Relaxed structures from a DFT study of these cases:
- an O dangling bond (backed by one Si) with added F near the interface of SiO2 on Si(001)
- an O dangling bond (backed by one Si) near the interface of SiO2 on Si(001)

They can include metastable forms and reference structures, such as a clean host or a free molecule. Learned potentials proposed many of the starting structures, and made any amorphous part.

A periodic cell (FH5O86Si166), relaxed in r2SCAN:
258
Lattice="12.1738 0 0 0 12.1738 0 -0.3008 0.1299 29.8115" pbc="T T T"
O 5.98 6.069 0.101
Si 9.367 11.249 0.109
O 3.817 1.389 0.21
Si 2.468 8.949 0.394
Si 2.267 0.924 0.536
O 10.425 10.088 0.474
Si 4.492 5.551 0.64
Si 11.735 7.676 0.632
Si 7.122 10.566 0.628
Si 5.295 1.922 0.7
Si 11.915 3.909 0.728
Si 7.467 6.617 0.672
Si 9.567 3.284 0.889
O 9.886 0.305 1.01
Si 2.331 10.981 1.675
Si 3.526 7.343 1.82
Si 6.121 0.08 1.924
Si 1.122 2.435 1.946
Si 7.211 8.59 1.931
Si 10.915 9.432 1.921
Si 8.421 4.965 2.033
Si 12.11 5.867 1.982
Si 4.829 3.736 2.072
Si 9.669 1.395 2.216
Si 4.179 11.561 3.145
Si 5.332 8.011 3.239
Si 0.522 10.418 3.16
Si 2.924 3.142 3.315
Si 1.773 6.643 3.257
Si 9.047 9.095 3.329
Si 7.812 0.691 3.433
Si 11.588 1.784 3.447
Si 6.651 4.285 3.411
Si 10.255 5.556 3.385
Si 1.131 8.551 4.541
Si 3.551 1.221 4.561
Si 5.998 6.181 4.642
Si 4.757 9.806 4.629
Si 10.882 3.68 4.693
Si 2.371 4.92 4.722
Si 8.448 10.963 4.669
Si -0.042 12.111 4.72
Si 7.211 2.483 4.789
Si 9.658 7.345 4.759
Si 1.785 0.611 6.018
Si 5.336 1.837 6.021
Si 0.526 4.309 6.047
Si 4.207 5.532 6.04
Si 11.527 7.974 6.019
Si 2.935 9.159 5.973
Si 6.6 10.372 6.011
Si 10.267 11.559 6.046
Si 9.07 3.075 6.079
Si 7.806 6.739 6.059
Si 9.674 1.232 7.398
Si 1.147 2.458 7.369
Si 4.781 3.679 7.383
Si 8.433 4.907 7.414
Si -0.069 6.139 7.392
Si 3.571 7.357 7.38
Si 7.209 8.563 7.41
Si 10.883 9.759 7.418
Si 2.362 10.968 7.382
Si 5.99 12.198 7.38
Si 7.826 0.642 8.735
Si 11.498 1.861 8.744
Si 2.96 3.082 8.742
Si 4.176 11.576 8.75
Si 6.604 4.276 8.76
Si 10.274 5.526 8.75
Si 1.756 6.73 8.75
Si 5.392 7.943 8.77
Si 9.046 9.149 8.773
Si 0.534 10.397 8.759
Si -0.072 0.057 10.119
Si 3.565 1.249 10.094
Si 7.236 2.463 10.116
Si 10.9 3.696 10.107
Si 2.375 4.903 10.115
Si 5.99 6.098 10.135
Si 9.64 7.31 10.137
Si 1.126 8.553 10.096
Si 4.788 9.77 10.121
Si 8.437 11.002 10.103
Si 5.394 1.849 11.449
Si 2.95 9.143 11.448
Si 1.748 0.665 11.485
Si 9.066 3.107 11.47
Si 0.569 4.282 11.476
Si 4.172 5.5 11.524
Si 7.818 6.684 11.511
Si 11.48 7.931 11.462
Si 6.613 10.401 11.467
Si 10.261 11.631 11.459
Si 5.998 0.056 12.835
Si 9.683 1.302 12.828
Si -0.033 6.107 12.815
Si 7.191 8.554 12.794
Si 10.832 9.773 12.773
Si 2.334 10.967 12.774
Si 1.187 2.488 12.895
Si 4.809 3.642 12.853
Si 8.45 4.87 12.921
Si 3.534 7.353 12.86
Si 8.992 9.204 14.13
Si 0.5 10.332 14.095
Si 4.142 11.559 14.139
Si 7.833 0.752 14.169
Si 11.499 1.908 14.22
Si 10.358 5.519 14.195
Si 5.376 7.985 14.172
Si 3.05 3.017 14.291
Si 6.583 4.23 14.28
Si 1.737 6.702 14.257
Si 9.723 7.409 15.45
Si 8.37 11.071 15.45
Si -0.096 12.159 15.428
Si 5.977 6.165 15.491
Si 3.593 1.109 15.636
Si 10.929 3.72 15.647
Si 2.508 4.896 15.607
Si 1.051 8.553 15.564
Si 4.775 9.789 15.559
Si 7.159 2.402 15.754
Si 7.94 6.597 16.658
Si 10.283 11.445 16.733
Si 1.779 0.109 16.819
Si 2.831 9.357 16.827
Si 6.439 10.935 16.792
Si 8.897 3.564 16.902
Si 0.69 4.328 16.939
Si 11.257 8.47 16.902
Si 5.545 1.066 17.003
Si 4.308 5.579 17.02
O 8.303 5.076 17.15
O 10.736 9.965 17.273
O 2.328 10.828 17.334
O 0.41 5.784 17.621
H 4.798 4.348 17.713
H 10.038 0.16 17.9
O 7.827 7.63 17.915
O 1.266 0.771 18.218
O 1.045 3.357 18.206
O 3.058 8.417 18.159
O 6.875 10.164 18.19
O 9.245 3.118 18.443
O 11.361 7.854 18.416
Si 4.124 7.294 18.668
Si 7.007 8.676 18.825
Si 11.724 6.355 18.858
O 10.386 5.484 19.029
O 5.516 8.079 18.981
Si 1.588 2.1 19.062
Si 4.628 1.381 19.205
O 3.199 2.196 19.255
Si 9.667 4.162 19.619
O 4.391 12.05 19.806
O 3.707 6.648 20.108
O 5.633 2.187 20.195
O 0.446 6.342 20.195
O 7.823 8.805 20.212
O 8.389 4.657 20.447
O 0.783 1.992 20.465
O 10.75 3.427 20.532
H 2.172 11.08 20.517
O 6.043 5.714 20.836
Si 3.491 11.427 21.03
O 10.588 0.869 21.137
O 8.004 1.477 21.069
F 1.637 8.866 21.143
O 8.707 11.143 21.104
Si 11.53 2.197 21.198
Si 4.662 6.364 21.393
Si 6.559 2.044 21.514
Si 7.258 4.935 21.546
Si 8.121 9.696 21.527
Si 9.103 0.435 21.636
Si 0.494 6.814 21.718
O 4.229 10.151 21.69
O 11.321 7.606 22.067
O 1.835 7.756 22.051
O 3.34 0.389 22.179
O 6.749 3.519 22.153
O 5.04 7.72 22.177
O 6.735 9.81 22.337
O 3.965 5.269 22.363
O 9.222 9.038 22.494
O 5.864 1.073 22.622
Si 5.232 9.269 22.582
O 11.764 2.634 22.74
O 0.755 5.556 22.677
O 7.783 5.85 22.778
Si 4.339 1.143 23.194
O 3.917 2.696 23.166
O 9.989 4.589 23.221
Si 10.392 8.234 23.228
O 9.011 0.502 23.253
Si 3.877 4.234 23.602
Si 10.98 3.488 23.87
Si 8.956 5.655 23.873
O 9.733 7.048 24.12
Si 1.064 5.234 24.233
O 11.3 9.145 24.217
O 4.974 9.43 24.185
O 2.457 4.457 24.339
O 11.28 0.236 24.461
Si 9.819 0.913 24.581
O 4.239 0.447 24.661
O 10.042 2.506 24.738
O 5.048 4.508 24.693
O -0.105 4.258 24.791
O 1.685 12.001 24.941
O 1.111 6.626 25.033
O 4.811 7.048 25.122
O 8.392 5.108 25.274
Si 5.434 8.506 25.437
O 7.061 8.491 25.588
Si 0.213 12.162 25.598
Si 3.079 12.271 25.737
Si 11.181 9.378 25.829
O 9.038 0.421 25.883
Si 4.951 5.623 25.865
O 9.586 9.43 26.08
O -0.242 10.75 26.293
Si 1.111 7.362 26.475
O 2.261 8.501 26.478
O 0.311 1.319 26.558
O 11.862 8.132 26.63
Si 8.072 9.255 26.608
O 2.909 1.385 26.716
Si 7.749 5.067 26.749
O 3.295 10.992 26.698
O 3.679 5.268 26.775
O 6.285 5.749 26.757
O 7.445 10.735 26.824
O 4.816 8.97 26.867
O 7.449 3.543 27.18
Si 3.317 9.469 27.233
Si 8.265 12.082 27.183
Si 1.561 1.924 27.447
O 1.759 3.545 27.606
O 1.378 6.2 27.593
O 7.261 1.026 27.758
Si 2.479 5.004 27.815
O 8.738 5.855 27.768
O 8.177 8.453 28.005
Si 7.282 2.508 28.401
O 9.323 11.726 28.354
Si 8.743 7.142 28.789
O 3.009 9.378 28.823
O 1.276 1.209 28.876
H -0.157 4.279 29.131
O 5.891 2.611 29.241
H 6.032 10.48 29.197
O 8.561 2.79 29.342
O 3.158 5.15 29.28
O 10.272 7.418 29.32
O 0.671 8.455 29.808

A periodic cell (FH5O86Si166), relaxed in r2SCAN:
258
Lattice="12.1738 0 0 0 12.1738 0 -0.3008 0.1299 29.8115" pbc="T T T"
O 0.961 8.326 0.03
O 5.948 6.08 0.112
Si 9.365 11.258 0.097
O 3.832 1.408 0.209
Si 2.464 8.938 0.39
Si 2.28 0.942 0.509
O 10.42 10.091 0.474
Si 4.453 5.566 0.621
Si 11.721 7.679 0.638
Si 7.118 10.575 0.612
Si 5.318 1.956 0.65
Si 11.91 3.926 0.717
Si 7.445 6.62 0.655
Si 9.558 3.294 0.877
O 9.886 0.294 1.031
Si 2.335 10.993 1.668
Si 3.515 7.349 1.844
Si 6.125 0.102 1.9
Si 1.118 2.448 1.935
Si 7.197 8.598 1.921
Si 10.902 9.446 1.921
Si 8.407 4.973 2.027
Si 12.102 5.872 1.998
Si 4.821 3.749 2.057
Si 9.663 1.406 2.209
Si 0.521 10.43 3.147
Si 4.183 11.579 3.125
Si 5.326 8.023 3.239
Si 2.922 3.149 3.301
Si 1.761 6.651 3.266
Si 9.032 9.104 3.321
Si 7.802 0.703 3.424
Si 11.584 1.8 3.439
Si 6.638 4.295 3.402
Si 10.238 5.563 3.383
Si 1.123 8.567 4.545
Si 3.548 1.23 4.556
Si 5.988 6.189 4.642
Si 4.753 9.824 4.623
Si 10.873 3.689 4.694
Si 2.361 4.92 4.724
Si 8.438 10.976 4.663
Si -0.047 12.123 4.712
Si 7.199 2.492 4.784
Si 9.645 7.357 4.755
Si 1.778 0.621 6.01
Si 5.327 1.85 6.018
Si 0.517 4.317 6.046
Si 4.198 5.539 6.038
Si 11.515 7.987 6.013
Si 2.93 9.176 5.967
Si 6.59 10.387 6.006
Si 10.258 11.573 6.036
Si 9.058 3.086 6.074
Si 7.796 6.75 6.056
Si 5.98 0.038 7.378
Si 9.663 1.242 7.394
Si 1.139 2.463 7.366
Si 4.769 3.688 7.386
Si 8.422 4.917 7.411
Si 12.093 6.151 7.388
Si 3.561 7.369 7.376
Si 7.196 8.576 7.406
Si 10.872 9.773 7.411
Si 2.355 10.981 7.382
Si 7.813 0.658 8.73
Si 11.487 1.871 8.737
Si 2.95 3.088 8.742
Si 10.265 5.535 8.745
Si 1.747 6.741 8.745
Si 4.164 11.592 8.749
Si 6.597 4.289 8.757
Si 5.38 7.956 8.768
Si 9.032 9.165 8.765
Si 0.519 10.411 8.753
Si -0.086 0.068 10.113
Si 3.552 1.258 10.102
Si 7.226 2.476 10.115
Si 10.892 3.704 10.101
Si 2.359 4.911 10.11
Si 5.978 6.11 10.129
Si 9.627 7.324 10.123
Si 1.113 8.565 10.086
Si 4.778 9.786 10.121
Si 8.425 11.018 10.095
Si 5.386 1.865 11.448
Si 2.929 9.161 11.445
Si 1.725 0.676 11.485
Si 9.063 3.114 11.462
Si 0.558 4.287 11.476
Si 4.163 5.508 11.518
Si 7.811 6.699 11.506
Si 11.464 7.944 11.456
Si 6.601 10.423 11.468
Si 10.24 11.649 11.451
Si 5.991 0.076 12.84
Si 9.666 1.31 12.829
Si -0.047 6.119 12.802
Si 3.521 7.365 12.839
Si 7.189 8.572 12.782
Si 10.817 9.79 12.756
Si 2.315 10.981 12.778
Si 1.167 2.492 12.901
Si 4.79 3.652 12.851
Si 8.444 4.879 12.902
Si 8.989 9.223 14.143
Si 0.465 10.344 14.107
Si 4.12 11.589 14.137
Si 7.82 0.769 14.183
Si 11.473 1.914 14.226
Si 10.35 5.522 14.202
Si 5.365 8.011 14.16
Si 3.031 3.03 14.293
Si 6.588 4.236 14.263
Si 1.726 6.709 14.254
Si 5.97 6.175 15.436
Si 9.743 7.426 15.439
Si -0.124 12.168 15.447
Si 1.021 8.553 15.545
Si 4.762 9.819 15.533
Si 8.35 11.082 15.464
Si 3.575 1.129 15.647
Si 2.503 4.914 15.598
Si 10.903 3.723 15.65
Si 7.133 2.42 15.764
Si 7.924 6.646 16.648
Si 1.759 0.124 16.838
Si 2.816 9.359 16.815
Si 6.403 10.979 16.814
Si 10.265 11.433 16.768
Si 8.864 3.598 16.93
Si 0.663 4.355 16.935
Si 5.511 1.109 17.042
Si 4.331 5.582 16.989
Si 11.26 8.444 16.995
O 8.275 5.12 17.085
O 10.733 9.949 17.279
O 2.312 10.829 17.3
H 4.824 4.316 17.609
O 0.326 5.797 17.579
H 10.021 0.141 17.938
O 7.795 7.706 17.856
O 1.022 3.341 18.143
O 3.071 8.379 18.072
O 1.245 0.768 18.23
O 6.848 10.211 18.189
O 9.145 3.184 18.47
O 11.377 7.83 18.48
Si 4.137 7.271 18.648
Si 6.979 8.716 18.834
Si 11.751 6.31 18.949
O 5.49 8.125 18.925
O 10.351 5.497 19.031
Si 1.53 2.118 19.074
Si 4.565 1.409 19.266
O 3.14 2.224 19.267
Si 9.544 4.247 19.673
O 4.317 12.054 19.758
O 3.671 6.515 19.952
O 5.567 2.194 20.248
O 0.5 6.13 20.207
O 7.828 8.838 20.178
O 0.664 2.042 20.424
O 8.23 4.801 20.389
O 10.579 3.434 20.573
F 1.418 8.318 20.656
H 2.41 10.669 20.691
O 5.82 5.809 20.911
O 10.512 0.867 21.103
O 7.929 1.462 21.082
Si 3.66 11.311 21.081
Si 11.418 2.221 21.194
O 8.642 11.125 21.204
Si 7.077 5.074 21.527
Si 4.228 6.397 21.538
Si 6.526 2.107 21.564
Si 1.072 6.963 21.564
Si 8.287 9.58 21.553
Si 9.043 0.439 21.661
O 4.742 10.279 21.679
O 6.746 3.586 22.142
O 2.655 6.912 22.105
O 3.392 0.289 22.197
O 5 7.717 22.189
O 9.612 8.931 22.168
O 11.942 7.744 22.268
O 4.076 4.949 22.35
O 0.754 5.539 22.567
Si 5.436 9.174 22.633
O 7.041 9.445 22.564
O 5.841 1.157 22.699
O 11.69 2.605 22.734
O 7.751 5.939 22.746
Si 10.711 8.216 23.124
O 9.898 4.542 23.171
O 9.002 0.576 23.275
Si 4.318 1.073 23.267
O 3.732 2.553 23.41
Si 3.815 4.135 23.687
Si 10.956 3.53 23.85
Si 8.976 5.728 23.771
O 9.886 7.051 23.934
Si 1.044 5.302 24.105
O 5.071 9.413 24.216
O 11.284 9.245 24.259
O 2.438 4.544 24.421
O 11.275 0.245 24.477
Si 9.833 0.964 24.592
O 4.263 0.296 24.704
O -0.125 4.325 24.724
O 10.073 2.544 24.792
O 5.009 4.409 24.781
O 1.047 6.676 24.98
O 1.679 11.962 24.982
O 4.844 7.005 25.13
O 8.429 5.265 25.235
Si 5.458 8.462 25.46
Si 0.2 12.159 25.613
O 7.079 8.439 25.68
Si 3.078 12.216 25.769
O 9.04 0.444 25.887
Si 4.955 5.583 25.879
Si 11.168 9.404 25.855
O 9.58 9.436 26.157
Si 1.074 7.355 26.424
O 11.899 10.782 26.358
O 2.247 8.479 26.488
O 0.315 1.332 26.559
O 2.922 1.36 26.724
Si 7.787 5.109 26.689
O 11.85 8.156 26.659
Si 8.068 9.266 26.653
O 6.293 5.71 26.779
O 7.432 10.75 26.847
O 3.271 10.968 26.779
O 3.709 5.304 26.857
O 4.809 8.931 26.882
O 7.555 3.562 27.131
Si 3.31 9.425 27.236
Si 8.26 12.1 27.167
Si 1.572 1.928 27.421
O 1.773 3.54 27.62
O 1.339 6.191 27.558
O 7.257 1.047 27.756
Si 2.451 5.022 27.799
O 8.743 5.892 27.76
O 8.167 8.51 28.09
Si 7.305 2.545 28.348
O 9.312 11.757 28.359
Si 8.73 7.157 28.785
O 3.022 9.319 28.843
O 1.281 1.221 28.869
H -0.152 4.305 29.126
O 5.908 2.665 29.204
H 6.012 10.489 29.194
O 8.557 2.8 29.343
O 3.078 5.18 29.311
O 10.254 7.408 29.356

A periodic cell (FH5O86Si166, charge -2), relaxed in r2SCAN:
258
Lattice="12.1738 0 0 0 12.1738 0 -0.3008 0.1299 29.8115" pbc="T T T"
O 0.96 8.331 0.026
O 5.948 6.083 0.11
Si 9.358 11.261 0.104
O 3.833 1.406 0.199
Si 2.463 8.941 0.4
Si 2.282 0.937 0.518
O 10.421 10.102 0.475
Si 4.454 5.564 0.632
Si 11.722 7.684 0.646
Si 7.116 10.572 0.622
Si 5.316 1.954 0.657
Si 11.914 3.925 0.725
Si 7.444 6.618 0.666
Si 9.564 3.297 0.884
O 9.875 0.305 1.026
Si 2.335 10.993 1.663
Si 3.513 7.349 1.838
Si 6.124 0.104 1.901
Si 1.125 2.444 1.934
Si 7.198 8.595 1.927
Si 10.905 9.449 1.922
Si 8.409 4.974 2.032
Si 12.102 5.876 1.992
Si 4.824 3.748 2.055
Si 9.664 1.411 2.215
Si 4.182 11.581 3.13
Si 5.324 8.023 3.243
Si 0.521 10.435 3.152
Si 2.924 3.151 3.305
Si 1.762 6.652 3.268
Si 9.034 9.109 3.325
Si 7.803 0.708 3.427
Si 11.588 1.799 3.439
Si 6.638 4.296 3.406
Si 10.242 5.566 3.385
Si 1.121 8.567 4.54
Si 3.545 1.233 4.555
Si 5.99 6.192 4.641
Si 4.751 9.825 4.623
Si 10.875 3.691 4.69
Si 2.366 4.925 4.721
Si 8.436 10.978 4.663
Si -0.047 12.125 4.714
Si 7.198 2.496 4.786
Si 9.648 7.359 4.755
Si 1.779 0.623 6.013
Si 5.326 1.849 6.019
Si 0.519 4.318 6.045
Si 4.199 5.543 6.041
Si 11.517 7.988 6.016
Si 2.927 9.175 5.968
Si 6.59 10.387 6.01
Si 10.258 11.573 6.037
Si 9.061 3.087 6.074
Si 7.797 6.752 6.057
Si 5.979 0.038 7.379
Si 9.665 1.243 7.393
Si 1.14 2.467 7.366
Si 4.772 3.691 7.384
Si 8.425 4.919 7.41
Si 12.097 6.151 7.387
Si 3.561 7.372 7.377
Si 7.198 8.576 7.407
Si 10.871 9.773 7.413
Si 2.352 10.981 7.381
Si 7.817 0.657 8.731
Si 11.49 1.87 8.739
Si 2.95 3.093 8.743
Si 10.266 5.538 8.746
Si 1.745 6.743 8.749
Si 6.596 4.29 8.758
Si 5.381 7.958 8.768
Si 9.035 9.163 8.769
Si 0.52 10.409 8.755
Si 4.165 11.589 8.75
Si -0.086 0.067 10.117
Si 3.552 1.26 10.097
Si 7.228 2.477 10.114
Si 10.893 3.706 10.101
Si 2.362 4.914 10.115
Si 5.978 6.112 10.133
Si 9.63 7.323 10.132
Si 1.111 8.566 10.095
Si 4.779 9.784 10.123
Si 8.425 11.017 10.098
Si 5.386 1.864 11.446
Si 2.935 9.16 11.444
Si 1.731 0.674 11.486
Si 9.061 3.117 11.465
Si 0.554 4.291 11.477
Si 4.16 5.514 11.521
Si 7.809 6.698 11.506
Si 11.466 7.943 11.463
Si 6.607 10.418 11.469
Si 10.246 11.643 11.457
Si 5.991 0.074 12.837
Si 9.668 1.311 12.829
Si -0.05 6.116 12.816
Si 7.192 8.569 12.792
Si 10.818 9.787 12.773
Si 2.318 10.979 12.78
Si 1.166 2.493 12.899
Si 4.793 3.653 12.85
Si 8.443 4.881 12.91
Si 3.518 7.37 12.852
Si 8.99 9.212 14.143
Si 0.482 10.336 14.102
Si 4.131 11.585 14.136
Si 7.823 0.768 14.182
Si 11.475 1.913 14.23
Si 10.339 5.528 14.199
Si 5.366 8.009 14.152
Si 3.028 3.031 14.287
Si 6.579 4.241 14.262
Si 1.723 6.715 14.251
Si 5.969 6.181 15.449
Si -0.114 12.161 15.439
Si 9.734 7.421 15.466
Si 4.771 9.815 15.54
Si 8.359 11.082 15.462
Si 3.575 1.129 15.64
Si 2.494 4.913 15.596
Si 1.031 8.557 15.567
Si 10.897 3.727 15.651
Si 7.135 2.422 15.761
Si 7.915 6.64 16.635
Si 1.766 0.116 16.83
Si 2.83 9.357 16.797
Si 6.416 10.968 16.799
Si 10.278 11.422 16.754
Si 8.859 3.599 16.925
Si 0.661 4.351 16.921
Si 5.513 1.101 17.028
Si 4.318 5.582 16.976
Si 11.27 8.436 16.97
O 8.264 5.113 17.1
O 10.733 9.942 17.28
O 2.328 10.83 17.299
H 4.814 4.318 17.601
O 0.346 5.789 17.584
H 10.036 0.14 17.919
O 7.794 7.693 17.862
O 1.022 3.329 18.13
O 3.073 8.382 18.067
O 1.249 0.756 18.228
O 6.854 10.204 18.185
O 9.149 3.181 18.468
O 11.386 7.826 18.465
Si 4.131 7.268 18.64
Si 6.976 8.706 18.825
Si 11.765 6.316 18.942
O 5.485 8.125 18.927
O 10.366 5.494 19.026
Si 1.53 2.111 19.061
Si 4.57 1.406 19.251
O 3.138 2.212 19.27
Si 9.548 4.252 19.66
O 4.33 12.054 19.765
O 3.67 6.512 19.946
O 5.566 2.194 20.242
O 0.499 6.13 20.211
O 7.819 8.838 20.179
O 0.659 2.04 20.414
O 8.24 4.812 20.386
O 10.569 3.433 20.577
F 1.403 8.316 20.622
H 2.422 10.659 20.691
O 5.826 5.829 20.901
O 10.51 0.866 21.103
O 7.922 1.453 21.085
Si 3.669 11.308 21.079
Si 11.416 2.223 21.186
O 8.647 11.12 21.213
Si 7.075 5.088 21.512
Si 4.185 6.412 21.547
Si 8.286 9.571 21.55
Si 6.523 2.117 21.556
Si 1.092 6.97 21.562
Si 9.041 0.436 21.66
O 4.749 10.281 21.691
O 6.757 3.593 22.129
O 2.652 6.906 22.114
O 3.392 0.285 22.198
O 5.008 7.709 22.209
O 9.611 8.921 22.167
O 4.103 4.929 22.328
O -0.2 7.787 22.279
O 0.68 5.546 22.567
Si 5.44 9.166 22.636
O 7.046 9.445 22.572
O 5.834 1.177 22.7
O 11.69 2.596 22.732
O 7.758 5.94 22.743
Si 10.722 8.217 23.119
O 9.895 4.528 23.18
O 9.004 0.577 23.276
Si 4.31 1.08 23.264
O 3.712 2.552 23.421
Si 3.809 4.144 23.667
Si 10.967 3.528 23.849
Si 8.982 5.726 23.765
O 9.903 7.043 23.927
Si 1.031 5.311 24.084
O 5.079 9.418 24.224
O 11.264 9.253 24.269
O 2.436 4.568 24.397
O 11.277 0.238 24.48
Si 9.837 0.963 24.591
O 4.261 0.298 24.702
O -0.115 4.312 24.732
O 10.085 2.539 24.797
O 5 4.407 24.774
O 1.036 6.674 24.984
O 1.677 11.957 24.985
O 4.839 7.007 25.135
O 8.431 5.274 25.236
Si 5.456 8.461 25.464
Si 0.2 12.155 25.619
O 7.078 8.437 25.692
Si 3.078 12.214 25.768
O 9.044 0.439 25.887
Si 4.948 5.579 25.872
Si 11.162 9.402 25.863
O 9.577 9.434 26.18
Si 1.072 7.351 26.425
O 11.897 10.781 26.366
O 2.245 8.476 26.49
O 0.316 1.328 26.563
O 2.921 1.356 26.724
Si 7.785 5.117 26.688
O 11.85 8.155 26.665
Si 8.061 9.268 26.667
O 6.287 5.705 26.771
O 7.429 10.755 26.846
O 3.272 10.964 26.774
O 3.704 5.299 26.852
O 4.806 8.928 26.887
O 7.56 3.571 27.136
Si 3.307 9.421 27.241
Si 8.26 12.104 27.169
Si 1.573 1.923 27.429
O 1.775 3.536 27.623
O 1.34 6.189 27.561
O 7.26 1.057 27.747
Si 2.453 5.019 27.804
O 8.735 5.909 27.758
O 8.153 8.518 28.106
Si 7.307 2.552 28.354
O 9.306 11.759 28.362
Si 8.725 7.164 28.798
O 3.018 9.321 28.845
O 1.282 1.213 28.872
H -0.159 4.305 29.13
O 5.909 2.665 29.206
H 6.017 10.489 29.199
O 8.562 2.803 29.345
O 3.084 5.178 29.31
O 10.252 7.419 29.357
